Calculated properties

Crystal & Symmetry & Case & Functional & Remark & Result \\
\hline
orthorhombic BiGaO$_{4}$ & Cmmm & - & r2SCAN & - & volumetric mass density 8.07 g/cm3; energy relative to competing phases 80 meV per atom; energy of cohesion 4.10 eV/atom; DOS at the Fermi level 0.01 per eV per atom \\
MgHg2Te3 & Cc & interstitial Ni & r²SCAN+rVV10, against HSE06's band edges & - & donor ionisation energy (E$_{C}$ − E$_{D}$) 0.17 eV; distance of the deepest charge transition level from the closer band edge 0.17 eV \\
monoclinic Sr$_{2}$MgWO$_{6}$ & P2$_{1}$/c & (010) slab & band alignment in G0W0 (on r²SCAN's bands) & about 1.0 eV less on a face of like energy & G0W0 ionization potential 7.75 eV; EA (G0W0, most stable surface) 2.64 eV \\
tetragonal Eu$_{4}$Bi$_{2}$O & I4/mmm & - & r2SCAN & - & elongation of the equilibrium crystal shape 1; equilibrium crystal shape (ECS) flatness 1.56; area fraction of the dominant facet family in the Wulff shape 38 %; Wulff-averaged surface energy 0.59 J/m²; formation energy at a particle size of 5 nm -1.543 eV/atom; sphericity of the equilibrium crystal shape 0.89 \\
tetragonal Ba$_{3}$Sc$_{2}$F$_{12}$ & P4/mbm & - & r²SCAN+rVV10 & - & K$_{0}$ 72 GPa \\
orthorhombic LuAlO$_{3}$ & - & compare: mixture & RPBE against the same mixture relaxed again & - & RPBE reaction energy for formation from the competing phases 44 meV per atom \\
rhombohedral CdInAsS & R3m & (11$\bar{2}$0) slab & r2SCAN & - & r2SCAN molecular adsorption energy of H$_{2}$ -0.05 eV \\
chalcopyrite-type CuPN$_{2}$ & - & - & fully quasi-harmonic phonons in HSE06 (with r²SCAN's k-mesh correction) & - & average linear thermal expansion coefficient at 300 K (HSE06, full QHA) 7.7 10⁻⁶/K \\
Nb36ZnGa17C18 & P-6m2 & - & r2SCAN & - & ΔE$_{f}$ -0.6 eV/atom \\
thortveitite-type In2Ge2O7 & C2/m & - & a search for hops corrected in HSE06 (with a learned potential, which alone relaxed some or all structures) & - & HSE06 diffusion barrier for interstitial copper along the most favourable path 0.614 eV \\
osarsite (OsAsS) & P2$_{1}$/c & (11$\bar{1}$) slab & r2SCAN & - & γ$_{surf}$ 1.6 J/m² \\
triclinic LuBi$_{23}$Ge$_{2}$O$_{40}$ & P1 & - & r²SCANh & - & volume per atom 16 Å3/atom \\